Calculated properties

tetragonal Zr5Fe4Rh (101) surface in P4/mmm, 12.4 Å thick / HSE06 (remark: doubtful) / electron work function: 3.78 eV
tetragonal Zr2InGa2 in P4/mbm, Al dopant on a Ga site, 1 out of 12 / PET-MAD-S 1.6 (machine-learned potential) / substitutional energy: 0.32 eV
cubic Hf2Ru6C (111) surface in Fm-3m, 9.1 Å thick / PBEsol / electron work function: 4.88 eV
rhombohedral PdNiF6 (11-20) surface in R-3, 12.3 Å thick / PBEsol+U / ionization energy: 7.79 eV
LN-type zinc metatitanate, Mn dopant on a Zn site, 25% Mn doping / PBEsol / total magnetization of the cell: 5.001 Bohr magnetons / maximum local spin moment: 4.248 Bohr magnetons
tetragonal CuZrP2 in P4/nmm, Co dopant on a Cu site, 1 out of 8 / PBEsol / DOS within ~0.4 eV of EF: 0.303 states/eV per atom
cubic Sc4C3 in I-43d, Ag dopant on a Sc site, 1 out of 16 / HSE06 (remark: doubtful: it includes the strain energy of another functional's geometry) / substitutional energy: 4.82 eV
trigonal CoAl5 in P-3m1 / v2-sregTM / net spin moment: 0.11 Bohr magnetons per atom
tetragonal Y4Ni6TlInGe8 in I-42m / r2SCAN / heat of formation: -0.56 eV per atom
cubic CaSiF6 (calcium hexafluorosilicate) in Fm-3m, neutral Ca monovacancy, 32-atom supercell / LDA / total magnetization of the cell: 2 Bohr magnetons / maximum local spin moment: 0.192 Bohr magnetons
tetragonal Rh3BSn (100) surface in I4/mcm, 11.4 Å thick / PBEsol / specific surface energy: 1.88 J/m^2
Cd6HgSe7 in R3m, neutral Se vacancy (site 1 of 7), 42-atom cell, from the pure elements / HSE06 (remark: doubtful: it includes the strain energy of another functional's geometry) / formation energy: 3.10 eV
beta-CaB2H8 in P4_2/m, Sr dopant on a Ca site, 1 out of 4 / RS-DDH / calculated largest spacing between adjacent energy levels near the Fermi level: 8.035 eV / calculated energy gap between occupied and unoccupied states: 8.035 eV
orthorhombic BaPd5Ga2 in Immm, Pt dopant on a Pd site (9-fold site), 1 out of 20 / r2SCAN / unit cell dimension a: 4.035 Å / cell parameter along the b axis: 7.109 Å / unit-cell edge length c: 10.34 Å / ⟨d⟩ from the doped site to its 9 NNs: 2.804 Å / volume change per atom: -0.019 %
Pd5SnTe2, neutral antisite Te on the Pd sublattice (12-fold site) in a sheet, 32-atom supercell / r2SCAN / electron work function: 4.48 eV
ZrInTe in I4/mmm / HSE12s / calculated band gap: 0.00 eV
tetragonal TiNbMnRu in P4mm / PET-OMat-S (machine-learned potential) / K0: 203 GPa
tetragonal Co4AgAl5 in P4/mmm / SG4 / DOS within ~0.2 eV of EF: 0.494 states/eV per atom
cubic HfRu3C in Pm-3m, Ta dopant on a Hf site, 1 out of 8 / r2SCAN+SOC / substitutional energy: 1.13 eV
monoclinic gallium telluride in C2/m, Ni dopant on a Ga site (site 1 of 3), 1 out of 18 / DSH / maximum local spin moment: 1.672 Bohr magnetons
rhombohedral Pt3Te8 (0001) surface in R-3, 7.2 Å thick / HSE06 (remark: doubtful: it includes the strain energy of another functional's geometry) / specific surface energy: 0.31 J/m^2
triclinic HSbS2 in P-1, neutral antisite Sb on the S sublattice (next to 1 H), 32-atom supercell / rVV10 / calculated largest spacing between adjacent energy levels near the Fermi level: 0.432 eV / calculated energy gap between occupied and unoccupied states: 0.000 eV
La4AgAuSi4 in Cm / PET-OMAD-S (machine-learned potential) / transverse sound velocity vt of the polycrystalline aggregate: 2.421 km/s / Debye temperature (elastic): 281.4 K
TiMoGe4 in C2/m, neutral Ge vacancy (next to 5 Ge, 3 Mo and 2 Ti), 36-atom cell, from the pure elements / r2SCAN / formation energy: 1.90 eV
rhombohedral Al8C3N4 in R-3m, Cu dopant on an Al site (next to 1 C and 3 N), 1 out of 24 / r2SCAN+rVV10 (remark: doubtful: it includes the strain energy of another functional's geometry) / substitutional energy: 4.94 eV
HfZrAs2S2 in Imm2, (100) surface, 7.1 Å film / PBEsol / electron work function: 4.24 eV
monoclinic Zr3Nb2N5 in C2/m, neutral antisite Nb on the Zr sublattice (site 1 of 2), 30-atom supercell / HSE06 / DOS within ~0.4 eV of EF: 0.237 states/eV per atom
monoclinic CuHg2InSe4 (010) surface in Cm, 4.2 Å thick / r2SCAN / calculated band gap: 1.43 eV
cubic MnCo3Se4 in P-43m, Fe dopant on a Mn site, 1 out of 4 / optPBE-vdW (remark: doubtful) / total magnetization of the cell: 6.765 Bohr magnetons
tetragonal Sc5Pd2Au in I4/mcm, Hf dopant on a Sc site (12-fold site), 1 out of 20 / AM05 / DOS within ~0.4 eV of EF: 1.203 states/eV per atom
monoclinic Nb2Te3 (110) surface in P2_1/m, 9.5 Å thick / MS0 / calculated minimum direct band gap: 0.259 eV
cubic Fe3Ni in Fm-3m / PBEsol / DOS within ~0.4 eV of EF: 1.143 states/eV per atom / spin polarisation near the Fermi level: -51.21 % / maximum local spin moment: 2.627 Bohr magnetons / MCA energy (positive for easy-axis anisotropy): 0.000 meV/atom / magnetocrystalline anisotropy energy density (positive for an easy axis): 0.000 MJ/m³ / orbital moment m_orb of the most strongly magnetic element: 0.046 Bohr magnetons